DFT results

| Crystal | Space group | System | Method | Work function Φ [eV] |
|---|---|---|---|---|
| Co2CuAl4 | I4/mmm | (101) surface, 11.0 Å film | DFT-r2SCAN | 4.21 |
| Al3Pd2RhHf3 | - | (10-10)-oriented film, ~12 Å thick, indexed on the ordered crystal's axes, outermost Pd replaced by Pt | DFT-PBEsol | 4.14 |